r2SCAN meta-GGA run on ScZrP2 in R-3m, rhombohedral finished: basal-plane ρ_e-ph at 300 K = 19.06 μΩ-cm, phonon-limited resistivity along the c axis at 300 K = 19.97 μΩ-cm, λ = 0.388, electron MFP at 300 K = 6.994 nm
HSE06+D3 run on Ca2Ga2S5 in P-3m1, trigonal finished: lowest zone-center optical phonon frequency (negative if imaginary) = 36.41 cm⁻¹